DFT results

At the PET-OMat-S (machine-learned potential) level, trigonal Co₃Ru₆Mo (P3m1) shows a ΔE_f of 0.10 eV atom⁻¹.
According to rVV10, a 2D form of rhombohedral SnCu₂Br₆ (R3̄) (1 layer) has a ΔE_f of -0.65 eV atom⁻¹.